Compound, Symmetry, System, Functional, Result
cubic Sc2O3, -, defect pair of Al replacing Sc and an O-site vacancy, HSE06, complex binding energy for (Al_Sc–V_O)[2+] from Al_Sc[0] + V_O[2+] (positive = bound) 0.61 eV; complex binding energy for (Al_Sc–V_O)[+] from Al_Sc[0] + V_O[+] (positive = bound) 0.25 eV; complex binding energy for (Al_Sc–V_O)[0] from Al_Sc[0] + V_O[0] (positive = bound) 0.07 eV; complex binding energy for (Al_Sc–V_O)[-] from Al_Sc[0] + V_O[-] (positive = bound) 0.06 eV
orthorhombic LiSi2N3, Cmc21, "Pr replacing Li, in the growth that favours it most", r2SCAN with HSE06 band edges, midgap formation energy 3.58 eV